We ran r²SCAN+rVV10 on Fm-3m NaF(100) on P4/nmm NdOCl(001) and found that its work of separation is 0.193 J/m², its shortest distance across is 2.96 Å and its interface dipole is -0.0260 eV.
We ran r2SCAN on Ti3Al13O21 [No. 148] (remark: the magnetic order is undecided) and found that its largest atomic moment is 0.11 μB, its magnetisation is 0.02 T, its size of the spin polarisation at Fermi level is 33 % and its lead of parallel spins over the best other order is 0.5 meV per magnetic atom.
We ran r²SCAN+rVV10 with HSE06 band edges on Pm-3m FeCo(110) on Fd-3m Mg2GeO4(110) (remark: this method failed a lab check: a barrier's change between two metals on one substrate) and found that its electron barrier is 2.16 eV and its hole barrier is 3.09 eV.
We ran r²SCAN+rVV10 on bilayer IrTe2 (remark: this method failed a lab check: work of separation) and found that its work of separation is 0.817 J/m².
We ran r²SCAN+rVV10 on LiCl(100) on a CaO2(001) substrate and found that its work of separation is 0.276 J/m², its shortest distance across is 2.83 Å and its interface dipole is 0.199 eV.
We ran r²SCAN+rVV10 on TaC(100) on a CaO(100) substrate and found that its shortest distance across is 1.99 Å and its interface dipole is 2.23 eV.
We ran r²SCAN+rVV10 on rhombohedral Al2O3(01-12) on a LiZnN(100) substrate, lattice match 2 and found that its work of separation is 2.10 J/m², its shortest distance across is 1.79 Å and its interface dipole is 1.05 eV.
When the ScF3(110)/CeO2(110) heterojunction is calculated with r²SCAN+rVV10 with HSE06 band edges, the valence offset (film less substrate) is -1.90 eV and the conduction offset (film less substrate) is 3.41 eV.
When hexagonal CuI(10-10) on a hexagonal MoTe2(0001) substrate is calculated with r²SCAN+rVV10, the work of separation is 0.178 J/m², the shortest distance across is 2.58 Å and the interface dipole is 0.294 eV.
When the (110) surface of ZnGa2GeP4 [I-4] is calculated with r2SCAN (remark: may be polar), the surface energy is 0.95 J/m2.
When Fm-3m Cu(110) on P63/mmc Mg3BN3(10-12) is calculated with r²SCAN+rVV10, the shortest distance across is 1.85 Å and the interface dipole is 0.214 eV.
When Al(111) on a BaI2(001) substrate is calculated with r²SCAN+rVV10 (remark: this method failed a lab check: work of separation), the work of separation is 0.349 J/m².
We ran r²SCAN+rVV10 with HSE06 band edges on the PbBrF(001)/LaOBr(001) heterojunction and found that its valence offset (film less substrate) is 0.0579 eV and its conduction offset (film less substrate) is -1.71 eV.
When HoAs(100) on a ScF3(110) substrate, lattice match 3 is calculated with r²SCAN+rVV10 (remark: this method failed a lab check: work of separation), the work of separation is 0.718 J/m².
When ZrB2(10-11) on a MgO(100) substrate is calculated with r²SCAN+rVV10 with HSE06 band edges (remark: this method failed a lab check: a barrier's change between two metals on one substrate), the electron barrier is 3.06 eV and the hole barrier is 3.63 eV.
When Cu2SnTe3(121) on a CaCO3(10-11) substrate is calculated with r²SCAN+rVV10, the shortest distance across is 2.14 Å and the interface dipole is 1.58 eV.
When the PbTe(111)/PbBr2(001) heterojunction is calculated with r²SCAN+rVV10 with HSE06 band edges, the valence offset (film less substrate) is 2.80 eV and the conduction offset (film less substrate) is -0.329 eV.
When Ti2GaC(0001) on a V2GaC(0001) substrate is calculated with r²SCAN+rVV10, the work of separation is 5.47 J/m², the shortest distance across is 2.77 Å and the contact potential is 0.379 eV.
When Al(100) on a K2PdCl4(111) substrate is calculated with r²SCAN+rVV10 (remark: this method failed a lab check: work of separation), the work of separation is 1.00 J/m².
We ran r²SCAN+rVV10 with HSE06 band edges on Mo2N(001) on a SrHfO3(010) substrate (remark: this method failed a lab check: a barrier's change between two metals on one substrate) and found that its electron barrier is 1.72 eV and its hole barrier is 4.02 eV.
We ran r²SCAN+rVV10 on P63mc InN(10-10) on R-3m LaSb5O12(10-11) and found that its work of separation is 0.783 J/m², its shortest distance across is 2.14 Å and its interface dipole is -1.81 eV.
When SrSn(010) on a MgO(100) substrate is calculated with r²SCAN+rVV10, the shortest distance across is 2.62 Å and the interface dipole is 0.629 eV.
When BaF2(110) on a Te(10-10) substrate, lattice match 2 is calculated with r²SCAN+rVV10, the work of separation is 0.229 J/m², the shortest distance across is 3.08 Å and the interface dipole is -0.424 eV.
When the SrHCl(001)/PrOI(001) heterojunction is calculated with r²SCAN+rVV10 with HSE06 band edges (remark: 4f levels left out), the valence offset (film less substrate) is 0.203 eV and the conduction offset (film less substrate) is 0.924 eV.